Calculated properties

At the DFT (r2SCAN) level, AlAgO2 (P63/mmc, no. 194) (applied [11-20]–[1-100] shear of +1.2%) shows a computed electronic band gap of 1.89 eV. Experimentally, unstrained AlAgO2 (β, cristobalite type) has a band gap of 2.95 eV. According to hybrid DFT (HSE06), a sheet of Bi2O2ClBr (-2% biaxial strain in its plane) (remark: doubtful) has an E_vac − E_VBM of 7.92 eV. According to DFT-LDA, AgAl4 (R-3m) (-3.6% uniaxial strain along [1-100]) has an electronic DOS in a window of about ±0.2 eV centered on the Fermi energy of 0.311 states/eV per atom. At the DFT (PBEsol) level, Zn3Ni2V (P4/mmm, no. 123) shows a mean atomic volume of 12.0 Å³/atom. According to DFT (PBEsol), K5HF4 (R-3m, no. 166) has an electron band mass of 0.54 m_e. According to r2SCAN+D3(BJ), C20H20S2 (P-1, no. 2) (under 2 GPa) (remark: without LO-TO splitting) has a highest phonon wavenumber at q = 0 (without LO–TO splitting) of 3223 cm-1. According to DFT (PBEsol), HgCdS2 (Pna21, no. 33) ((001) biaxial strain, ε_∥ = +1.5%, ε_⊥ = 0) (remark: doubtful: the gap is so narrow that the bands may be inverted) has a hole effective mass m_h* harmonically averaged over directions of 0.122 m_e. According to DFT (PBEsol), Hg2Zn2SeTe3 (P-4m2) has a mean atomic volume of 29.6 Å³/atom. At the LAK level, Hf4Sr3BaO12 (Amm2, no. 38) shows an electron band mass of 0.60 m_e. According to PET-MAD-S 1.6 (machine-learned potential), MgK2GeS4 (I-42m, no. 121) has a formation enthalpy of -1.26 eV atom⁻¹. At the HSEsol+SOC level, Al2InZr (P4/mmm, no. 123) shows an electronic DOS in a window of about ±0.2 eV centered on the Fermi energy of 0.464 states/eV per atom, a G_H of 50.71 GPa, a Young's modulus (Voigt–Reuss–Hill average) of 131.0 GPa, an elastic tensor component C11 of 154.7 GPa, an elastic tensor component C12 of 100.7 GPa and an elastic tensor component C13 of 61.27 GPa. At the PET-OMat-S (machine-learned potential) level, V3TiS2Se4Te2 (P3m1, no. 156) (remark: doubtful: it includes the strain energy of another functional's geometry) shows a formation enthalpy of -0.66 eV atom⁻¹.